rev-vdW-DF2 gives the reaction cyclo[C(C(CH)(CH3))CCHC(CH3)(O)CHCH]* → cyclo[C(C(C)(CH3))CCHC(CH3)(O)CHCH]* + H* on Ru(10-11) a carbon-hydrogen distance in the activated complex (bond being broken) of 1.66 Å, a transition-state imaginary-mode wavenumber with immobile slab atoms, sign dropped of 859 cm^-1, a net Bader charge of the adsorbate at the transition state of -1.47 e and a ZPE correction to Ea,fwd of -0.14 eV.